titanium atom replacing tungsten in a free-standing 2H-WTe2 monolayer; hybrid DFT (HSE06) (remark: not checked against measurements); zero-charge defect formation energy, elemental metal reservoirs hcp Ti and bcc W -1.15 eV
amorphous In-Ga-O with In:Ga = 1:2, O atom (bonded to 1 In and 2 Ga at 1.88 to 2.11 Å), quenched structure 7, no defects; DFT (r2SCAN) (remark: such values missed their lab check; a learned potential made the glass); C_Q (e²qQ/h) of ¹⁷O 5.07 MHz; EFG asymmetry parameter η 0.06